{"compound": "c-CCCH₂CH₂CCH(O)CH₂CH₂/Ir(211)", "method": "rev-vdW-DF2", "minimum adsorbate–surface O–Ir distance [angstrom]": 1.95, "minimum adsorbate–surface C–Ir distance [angstrom]": 2.06, "d_O–C of the adsorbed species [angstrom]": 1.43, "d_max(C-C) within the adsorbate [angstrom]": 1.56}